First-principles data

Crystal  System  Method  Remark  Result
F⁻-induced Si–Si bond scission in the silicon model cluster Si(SiH3)F2–SiH3 in water  no further explicit waters, etchant at 1 mol/L, associative path  ωB97M-V/C-PCM//B3LYP-D4  this method missed its lab check; no saddle was found, so a constrained structure stands in for it; with so few waters the separated reactants lie too high, so the etchant seems too reactive  first transition-state free energy referenced to the reactants at infinite separation (silicon–fluorine bond formation, 25 °C) 17.7 kJ/mol; ΔG‡ of TS2 (Si–Si scission, 25 °C) measured from the separated reactants -28.8 kJ/mol
the aqueous cleavage of the In-O bond of InF2(H2O)-OIn(OH)2(H2O) (a cluster model of In2O3) by HCl  3 further explicit waters, etchant at 1 mol/L, its parts already together, a path on which the metal first binds the new group  LC-ωPBE-D3(BJ)/SMD//B3LYP-D4  this method missed its lab check; includes the metal's uptake of water; the metal may hold too few waters; forms with a further bridge, which can be much lower, were left out  first transition-state free energy referenced to the reactants at infinite separation (indium–chlorine bond formation, 25 °C) -74.3 kJ/mol; ΔG(separated reactants → intermediate) at 25 °C, with the bond still intact and a new ligand other than water on the metal -121.4 kJ/mol; Gibbs energy at 25 °C of the second transition state, where the indium–oxygen bond breaks, referenced to infinitely separated reactants -85.7 kJ/mol; Gibbs free energy of the product complex relative to the separated reactants at 25 °C -99.5 kJ/mol
splitting of the Si–F bond in Si(SiH3)3–F (a cluster mimicking Si after halogen-based etching) by molecular water under aqueous conditions  4 further explicit waters, in pure water, associative path  r2SCAN-D4/SMD//B3LYP-D4  this method missed its lab check; no saddle was found, so a constrained structure stands in for it  first transition-state free energy referenced to the reactants at infinite separation (silicon–oxygen bond formation, 25 °C) 42.9 kJ/mol
aqueous In-As scission with H2SO4 as the etching species (In(OH)2(H2O)-AsH2 cluster for InAs)  3 further explicit waters, etchant at 1 mol/L, its parts already together, a path on which the metal first binds the new group  LC-ωPBE-D3(BJ)/SMD//B3LYP-D4  this method missed its lab check; the vibrations don't confirm a saddle; includes the metal's uptake of water; the metal may hold too few waters  first transition-state free energy referenced to the reactants at infinite separation (indium–oxygen bond formation, 25 °C) -61.4 kJ/mol
the aqueous cleavage of the Zr-O bond of Zr(OH)3-OZr(OH)3 (a cluster model of ZrO2) by two HF  3 further explicit waters, etchant at 1 mol/L, its parts already together, a path on which the metal first binds the new group  ωB97M-V/C-PCM//B3LYP-D4  this method missed its lab check; includes the metal's uptake of water; the metal may hold too few waters; forms with a further bridge, which can be much lower, were left out  first transition-state free energy referenced to the reactants at infinite separation (zirconium–fluorine bond formation, 25 °C) -100.5 kJ/mol; Gibbs energy of the 2nd intermediate with respect to the infinitely separated reactants at 25 °C (bond retained, new group other than water coordinated to the metal) -181.0 kJ/mol; Gibbs energy ΔG of transition state 3 (zirconium–fluorine bond formation) at 25 °C with respect to the reactants at infinite separation -141.9 kJ/mol; Gibbs free energy of the third intermediate (bond intact, new non-water ligand on the metal) relative to the separated reactants at 25 °C -231.8 kJ/mol
NH3-promoted aqueous Ge-Ge hydrolysis in germanium modeled as the Ge(GeH3)2(OH)-GeH3 cluster  3 further explicit waters, etchant at 1 mol/L, associative path  ωB97M-V/SMD//B3LYP-D4  this method missed its lab check; in ωB97M-V/SMD it lies below a neighboring minimum, so is no barrier from that side  Gibbs free energy difference ΔG at 25 °C of transition state 1 (Ge-O formation accompanied by H transfer) with respect to the sum of the isolated reactants 52.9 kJ/mol
the aqueous cleavage of the Si-N bond of SiF3-N(SiH3)2 (a cluster model of silicon nitride) by HF2⁻  1 further explicit water, etchant at 1 mol/L, associative path  DLPNO-CCSD(T)/CBS//B3LYP-D4 plus ωB97M-V/SMD solvation  this method missed its lab check; no saddle was found, so a constrained structure stands in for it; in ωB97M-V/SMD it lies below a neighboring minimum, so is no barrier from that side; with so few waters the separated reactants lie too high, so the etchant seems too reactive  first transition-state free energy referenced to the reactants at infinite separation (silicon–fluorine bond formation, 25 °C) 35.3 kJ/mol
the aqueous cleavage of the W-O bond of WO2(OH)-OWO2OH (a cluster model of WO3) by HF2⁻  1 further explicit water, etchant at 1 mol/L, a path on which the metal first binds the new group  ωB97M-V/SMD//B3LYP-D4  this method missed its lab check; the vibrations don't confirm a saddle; includes the metal's uptake of water; the metal may hold too few waters; with so few waters the separated reactants lie too high, so the etchant seems too reactive; forms with a further bridge, which can be much lower, were left out  Gibbs free energy difference ΔG at 25 °C of transition state 1 (W-F formation accompanied by H transfer) with respect to the sum of the isolated reactants -7.6 kJ/mol
Si–Br bond cleavage by F⁻ in Si(SiH3)3–Br (a cluster model of halogen-etched silicon) in aqueous solution  4 further explicit waters, etchant at 1 mol/L, associative path  r2SCAN-D4/SMD//B3LYP-D4  this method missed its lab check; no saddle was found, so a constrained structure stands in for it  first transition-state free energy referenced to the reactants at infinite separation (silicon–fluorine bond formation, 25 °C) 25.7 kJ/mol; Gibbs energy at 25 °C of the second transition state, where the silicon–bromine bond breaks, referenced to infinitely separated reactants -30.6 kJ/mol
Si–O bond scission of SiF2–O by HF together with the H3O⁺ cation in water, cyclic SiF2O(SiH2O) (cluster model for strained SiO2)  3 further explicit waters, etchant at 1 mol/L, its parts already together, associative path  LC-ωPBE-D3(BJ)/SMD//B3LYP-D4  this method missed its lab check; in ωB97M-V/SMD it lies below a neighboring minimum, so is no barrier from that side  Gibbs free energy difference ΔG at 25 °C of transition state 1 (Si-F formation accompanied by H transfer) with respect to the sum of the isolated reactants 37.6 kJ/mol; relative Gibbs energy of TS2 (Si-O cleavage and H transfer, 25 °C, separated reactants = 0) -39.8 kJ/mol
the aqueous cleavage of the B-O bond of B(OH)2-OSi(OH)3 (a cluster model of borosilicate glass) by HF  no further explicit waters, etchant at 1 mol/L, associative path  ωB97M-V/SMD//B3LYP-D4  this method missed its lab check; in ωB97M-V/SMD it lies below a neighboring minimum, so is no barrier from that side  Gibbs free energy difference ΔG at 25 °C of transition state 1 (B-F formation accompanied by H transfer) with respect to the sum of the isolated reactants 67.5 kJ/mol
the aqueous cleavage of the Si-N bond of SiF3-N(SiH3)2 (a cluster model of silicon nitride) by OH⁻  2 further explicit waters, etchant at 1 mol/L, associative path  LC-ωPBE-D3(BJ)/SMD//B3LYP-D4  this method missed its lab check; no saddle was found, so a constrained structure stands in for it; in ωB97M-V/SMD it lies below a neighboring minimum, so is no barrier from that side  Gibbs free energy difference ΔG at 25 °C of transition state 1 (Si-O formation accompanied by H transfer) with respect to the sum of the isolated reactants 35.5 kJ/mol
the aqueous oxidation of the Si-H bond of Si(SiH3)2(OH)-H (a cluster model of silicon) by H2O2 with HF  3 further explicit waters, etchant at 1 mol/L, its parts already together, multistep oxidation  r2SCAN-D4/SMD//B3LYP-D4  this method missed its lab check; in ωB97M-V/SMD it lies below a neighboring minimum, so is no barrier from that side  Gibbs free energy difference ΔG at 25 °C of transition state 1 (Si-O formation accompanied by H transfer) with respect to the sum of the isolated reactants 63.4 kJ/mol